When a neutral platinum self-interstitial in PdPtTe$_{4}$ (P2/m, #10) (24-atom host supercell, chemical potentials taken from the elemental phases) is calculated with DFT (PBEsol), the formation energy is 0.25 eV. We ran PBE+D3(BJ) on a neutral vacancy on the selenium sublattice (site 1 of 3) in S$_{3}$Se$_{3}$Sn$_{2}$Ti (P3m1, #156) (36-atom host supercell, chemical potentials taken from the elemental phases) (remark: doubtful: the cells may differ in a second way, such as a distortion that only some of them made, so their differences needn't come from the stated change) and found that its formation energy is 1.27 eV. We ran DFT (PBEsol) on neutral oxygen at an interstitial site in Se (P3$_{1}$21, #152) (27-atom host supercell, chemical potentials taken from the elemental phases) and found that its formation energy is -0.11 eV. When a neutral vacancy on the silicon sublattice (next to 4 Si) in GeSi$_{7}$ (P-43m, #215) (silicon-rich, 32 atoms/cell) is calculated with PET-MAD-S 1.6 (machine-learned potential), the formation energy is 3.85 eV.